Computed values

- B2 CoFe: PW91 total magnetic moment per atom 2.23 μ_B/atom; vs measured: saturation moment per atom = 2.4 μB (nearly complete atomic order)
- bcc Fe in Im-3m, #229, (110) facet, 5.9 Å thick film: DFT-PBE total magnetic moment per atom 2.47 μ_B/atom
- RhCo2 in Immm, #71, (010) facet, 5.4 Å thick film: DFT-PBEsol total magnetic moment per atom 1.56 μ_B/atom
- VZr2NbO8 in I-4, #82: DFT (r2SCAN) total magnetic moment per atom 0.17 μ_B/atom